Simulation summary

vdW-DF-cx predicts that a neutral missing Cu atom (VCu) in Pt2CuAl2 (space group P4/mbm) (30-atom cell) has a density of electronic states g(E) within roughly 0.4 eV on either side of the Fermi level of 0.249 states/eV per atom.
BLYP predicts that a W-on-Hf substitution (WHf) (8-fold site) in Hf5In3 (space group P6_3/mcm) (1 in 20) has a density of electronic states g(E) within roughly 0.4 eV on either side of the Fermi level of 0.830 states/eV per atom.
DFT-r2SCAN predicts that a neutral missing Mg atom (VMg) in Mg2Sc2Au2AgZn (space group P-4m2) (32-atom cell) has a density of electronic states g(E) within roughly 0.4 eV on either side of the Fermi level of 0.528 states/eV per atom.
HSEsol gives a Ge-on-C substitution (GeC) in Mn2FeGaC (space group P2/m) (1 in 6) a density of electronic states g(E) within roughly 0.4 eV on either side of the Fermi level of 0.317 states/eV per atom, an electron spin polarization in an energy window around EF of -19.30 %, a total spin magnetic moment of the cell of 56.23 μ_B and a highest spin magnetic moment among all atomic sites of 3.791 μ_B.
DFT-PBEsol gives a neutral missing Ti atom (VTi) (site 1 of 4) in Ti4Nb3 (space group P2_1/m) (28-atom cell) a density of electronic states g(E) within roughly 0.4 eV on either side of the Fermi level of 1.460 states/eV per atom.
DFT-PBEsol gives a neutral Sb-on-Pd antisite (12-fold site) in Pd6SnSb2 (space group P-62m) (27-atom cell) a density of electronic states g(E) within roughly 0.4 eV on either side of the Fermi level of 0.387 states/eV per atom.
DFT (LDA) gives ordered HfTaTe1.5S0.5Se2 (space group Cm) a density of electronic states g(E) within roughly 0.4 eV on either side of the Fermi level of 0.440 states/eV per atom.
DFT-PBEsol predicts that a neutral Si vacancy in Mn2FeSi (space group I4/mmm) (32-atom cell) (remark: doubtful) has a density of electronic states g(E) within roughly 0.4 eV on either side of the Fermi level of 0.978 states/eV per atom, an electron spin polarization in an energy window around EF of 73.12 %, a total spin magnetic moment of the cell of 12.08 μ_B and a highest spin magnetic moment among all atomic sites of 2.418 μ_B.
DFT-HSE06 gives a Pb-on-Al substitution (PbAl) in Sr2PdZnAl6 (space group R-3) (1 in 24) a density of electronic states g(E) within roughly 0.4 eV on either side of the Fermi level of 0.255 states/eV per atom.
HSE12s gives Rh7Co (space group Fm-3m) (remark: not the ground state) a density of electronic states g(E) within roughly 0.4 eV on either side of the Fermi level of 0.708 states/eV per atom, an electron spin polarization in an energy window around EF of -0.72 % and a highest spin magnetic moment among all atomic sites of 2.664 μ_B.
DFT-PBEsol gives Y substituting for Ba in BaPd2InAl (space group Cmme) (1 in 6) a density of electronic states g(E) within roughly 0.4 eV on either side of the Fermi level of 0.538 states/eV per atom.
HISS predicts that Nb2Mo4IrRh (space group Pm) has a density of electronic states g(E) within roughly 0.4 eV on either side of the Fermi level of 0.721 states/eV per atom.
DFT-r2SCAN predicts that Ca2Pd3Sn2 (space group R3m) has a density of electronic states g(E) within roughly 0.4 eV on either side of the Fermi level of 0.504 states/eV per atom.
DFT (LDA) gives LaPd4AlIn (space group I-4m2) a density of electronic states g(E) within roughly 0.4 eV on either side of the Fermi level of 0.439 states/eV per atom.
DFT-PBEsol predicts that Cd substituting for Pd (site 2 of 3) in Zr3Pd5 (space group P4/mmm) (1 in 20) has a density of electronic states g(E) within roughly 0.4 eV on either side of the Fermi level of 0.630 states/eV per atom.
SOGGA predicts that CaPdGe (space group P2_1/c) has a density of electronic states g(E) within roughly 0.4 eV on either side of the Fermi level of 0.400 states/eV per atom.
r²SCAN+SOC gives a Ga-on-Al substitution (GaAl) in SrRhAl4Si2 (space group P4/mmm) (1 in 16) a density of electronic states g(E) within roughly 0.4 eV on either side of the Fermi level of 0.224 states/eV per atom.
r²SCAN+SOC gives a Bi-on-Si substitution (BiSi) (6-fold site) in Pt2Si3 (space group P6_3/mmc) (16.7% Bi) a density of electronic states g(E) within roughly 0.4 eV on either side of the Fermi level of 0.343 states/eV per atom.
MVS predicts that Y substituting for La in CaLa2Pd3 (space group P4/mmm) (1 in 8) has a density of electronic states g(E) within roughly 0.4 eV on either side of the Fermi level of 0.630 states/eV per atom.
BEEF-vdW gives a Cl-on-O substitution (ClO) (site 3 of 3) in LaO2 (space group P-1) (1 in 18) a density of electronic states g(E) within roughly 0.4 eV on either side of the Fermi level of 0.638 states/eV per atom.
DFT-r2SCAN predicts that Mg substituting for Sn in La6SnBi (space group P4/mmm) (1 in 4) has a density of electronic states g(E) within roughly 0.4 eV on either side of the Fermi level of 1.196 states/eV per atom.
r²SCAN+rVV10 gives V2W (space group Fd-3m) a density of electronic states g(E) within roughly 0.4 eV on either side of the Fermi level of 0.604 states/eV per atom.
r²SCAN+SOC gives Sc4Ir7Ge6 (space group Im-3m) a density of electronic states g(E) within roughly 0.4 eV on either side of the Fermi level of 0.391 states/eV per atom.
mBEEF gives a Ta-on-Ti substitution (TaTi) in Ti2In3 (space group P4/m) (1 in 12) a density of electronic states g(E) within roughly 0.4 eV on either side of the Fermi level of 0.583 states/eV per atom.
DFT-r2SCAN gives Li substituting for Pd (next to 7 In, 6 Pd and 1 Zn) in Pd6ZnIn5 (space group C2/m) (1 in 12) a density of electronic states g(E) within roughly 0.4 eV on either side of the Fermi level of 0.304 states/eV per atom.
DFT-HSE06 gives a Sb-on-Se substitution (SbSe) (site 6 of 8) in ordered Hf0.5Zr0.5TaSe4 (space group Cm) (1 in 16) a density of electronic states g(E) within roughly 0.4 eV on either side of the Fermi level of 0.294 states/eV per atom.
DFT-HSE06 gives ordered RuPdSb0.5As0.5 (space group P-4m2) a density of electronic states g(E) within roughly 0.4 eV on either side of the Fermi level of 0.434 states/eV per atom, an arithmetic mean of the Voigt and Reuss shear moduli of 60.67 GPa, a modulus of elasticity (Hill average) of 164.0 GPa, an energy of mixing ΔE_mix (reference states: RuPdSb and RuPdAs, both in space group F-43m) of 11.00 meV/atom, a Poisson's ratio (Hill) of 0.351 and a polycrystalline longitudinal sound velocity of 5.134 km s⁻¹.
DFT-PBEsol gives Pt substituting for Fe in MnFe2Si (space group Fm-3m) (1 in 16) a density of electronic states g(E) within roughly 0.4 eV on either side of the Fermi level of 0.827 states/eV per atom, an electron spin polarization in an energy window around EF of 81.86 %, a total spin magnetic moment of the cell of 26.01 μ_B and a highest spin magnetic moment among all atomic sites of 2.541 μ_B.
DFT-PBEsol predicts that a B-on-C substitution (BC) in Hf2Ti2CN3 (space group P4/mmm) (1 in 4) has a density of electronic states g(E) within roughly 0.4 eV on either side of the Fermi level of 0.345 states/eV per atom.
DFT-r2SCAN gives a Nb-on-Zr substitution (NbZr) (8-fold site) in Zr5Pt3 (space group P6_3/mcm) (1 in 20) a density of electronic states g(E) within roughly 0.4 eV on either side of the Fermi level of 0.916 states/eV per atom.
DFT-HSE06 predicts that In substituting for Bi in Sr4GaBi (space group C2/c) (1 in 4) has a density of electronic states g(E) within roughly 0.4 eV on either side of the Fermi level of 0.537 states/eV per atom.
rev-vdW-DF2 gives La2ScIr4Ga3 (space group C222) a density of electronic states g(E) within roughly 0.4 eV on either side of the Fermi level of 0.558 states/eV per atom.